Computed values

With ωB97M-V/SMD//B3LYP-D4, we obtain for the third transition state in the aqueous cleavage of the Si-C bond of SiF3-CH3 (a cluster model of a low-k organosilicate) by OH⁻ (4 further explicit waters, etchant at 1 mol/L, associative path; at this point: Si-C breaks and H transfer) a Si-C Wiberg bond order (bond to the leaving group) of 0.37, an intrinsic atomic orbital charge on the central Si of 1.93 e and an intrinsic atomic orbital charge on the leaving C of -0.91 e.

Calculations on the second intermediate in the aqueous cleavage of the Si-C bond of SiF3-CH3 (a cluster model of a low-k organosilicate) by HF2⁻ (2 further explicit waters, etchant at 1 mol/L, associative path; at this point: adduct) with ωB97M-V/SMD//B3LYP-D4 yield a Si-C Wiberg bond order (bond to the leaving group) of 0.70, an intrinsic atomic orbital charge on the central Si of 1.90 e and an intrinsic atomic orbital charge on the leaving C of -0.93 e.

With ωB97M-V/SMD//B3LYP-D4, we obtain for the second intermediate in the aqueous cleavage of the Si-C bond of SiF3-CH3 (a cluster model of a low-k organosilicate) by acid hydrolysis with H3O⁺ (3 further explicit waters, etchant at 1 mol/L, associative path; at this point: adduct) a Si-C Wiberg bond order (bond to the leaving group) of 0.77, an intrinsic atomic orbital charge on the central Si of 1.87 e and an intrinsic atomic orbital charge on the leaving C of -0.92 e.

Calculations on the intermediate in the aqueous cleavage of the Si-C bond of Si(OH)3-CH2Cl (a cluster model of a low-k film, as made or after a plasma) by HF (3 further explicit waters, etchant at 1 mol/L, associative path; at this point: adduct) with ωB97M-V/SMD//B3LYP-D4 yield a Si-C Wiberg bond order (bond to the leaving group) of 0.71, an intrinsic atomic orbital charge on the central Si of 1.83 e, an intrinsic atomic orbital charge on the leaving C of -0.69 e and a Si-F Wiberg bond order (new bond) of 0.46.

With ωB97M-V/SMD//B3LYP-D4, we obtain for the second transition state in the aqueous cleavage of the Si-C bond of Si(OH)2-CH2 in the ring Si(OH)2CH2(SiH2CH2)2 (a cluster model of SiC or SiCO) by F⁻ (3 further explicit waters, etchant at 1 mol/L, associative path; at this point: Si-C breaks and H transfer) a Si-C Wiberg bond order (bond to the leaving group) of 0.14, an intrinsic atomic orbital charge on the central Si of 1.84 e and an intrinsic atomic orbital charge on the leaving C of -1.23 e.

Calculations on the first transition state in the aqueous cleavage of the Si-C bond of Si(OSiH3)(OH)2-CH3 (a cluster model of a low-k organosilicate) by water (3 further explicit waters, in pure water, associative path; at this point: Si-O forms and 2 H transfers) with ωB97M-V/SMD//B3LYP-D4 yield a Si-C Wiberg bond order (bond to the leaving group) of 0.77, an intrinsic atomic orbital charge on the central Si of 1.76 e, an intrinsic atomic orbital charge on the leaving C of -0.91 e and a Si-O Wiberg bond order (forming bond) of 0.49.

With ωB97M-V/SMD//B3LYP-D4, we obtain for the intermediate in the aqueous oxidation of the Si-C bond of Si(OH)3-CH3 (a cluster model of a low-k organosilicate) by H2O2 (3 further explicit waters, etchant at 1 mol/L, multistep oxidation; at this point: adduct) a Si-C Wiberg bond order (bond to the leaving group) of 0.76, an intrinsic atomic orbital charge on the central Si of 1.77 e and an intrinsic atomic orbital charge on the leaving C of -0.92 e.

Calculations on the second transition state in the aqueous cleavage of the Si-C bond of Si(OH)2F-CH3 (a cluster model of a low-k organosilicate) by acid hydrolysis with H3O⁺ (3 further explicit waters, etchant at 1 mol/L, associative path; at this point: Si-C breaks and 2 H transfers) with ωB97M-V/SMD//B3LYP-D4 yield a Si-C Wiberg bond order (bond to the leaving group) of 0.45, an intrinsic atomic orbital charge on the central Si of 1.90 e and an intrinsic atomic orbital charge on the leaving C of -0.90 e.

With ωB97M-V/SMD//B3LYP-D4, we obtain for the first transition state in the aqueous oxidation of the Si-C bond of Si(OH)3-CH3 (a cluster model of a low-k organosilicate) by H2O2 with F⁻ (3 further explicit waters, etchant at 1 mol/L, its parts already together, multistep oxidation; at this point: Si-O forms and H transfer) a Si-C Wiberg bond order (bond to the leaving group) of 0.79, an intrinsic atomic orbital charge on the central Si of 1.78 e, an intrinsic atomic orbital charge on the leaving C of -0.92 e and a Si-O Wiberg bond order (forming bond) of 0.26.

Calculations on the second transition state in the aqueous cleavage of the Si-C bond of Si(CH2SiH3)2(OH)-CH2SiH3 (a cluster model of SiC or SiCO) by OH⁻ (3 further explicit waters, etchant at 1 mol/L, associative path; at this point: Si-C breaks and H transfer) with ωB97M-V/SMD//B3LYP-D4 yield a Si-C Wiberg bond order (bond to the leaving group) of 0.22, an intrinsic atomic orbital charge on the central Si of 1.64 e and an intrinsic atomic orbital charge on the leaving C of -1.20 e.

With ωB97M-V/SMD//B3LYP-D4, we obtain for the second transition state in the aqueous cleavage of the Si-C bond of Si(OH)3-CH2SiH3 (a cluster model of SiC or SiCO) by water (helped by ethylenediamine) (3 further explicit waters, etchant at 1 mol/L, associative path; at this point: Si-C breaks and H transfer) a Si-C Wiberg bond order (bond to the leaving group) of 0.17, an intrinsic atomic orbital charge on the central Si of 1.88 e and an intrinsic atomic orbital charge on the leaving C of -1.25 e.

With ωB97M-V/SMD//B3LYP-D4, we obtain for the second transition state in the aqueous cleavage of the Si-C bond of Si(OH)3-CH2SiH3 (a cluster model of SiC or SiCO) by F⁻ (6 further explicit waters, etchant at 1 mol/L, associative path; at this point: Si-C breaks and H transfer) a Si-C Wiberg bond order (bond to the leaving group) of 0.15, an intrinsic atomic orbital charge on the central Si of 1.95 e and an intrinsic atomic orbital charge on the leaving C of -1.22 e.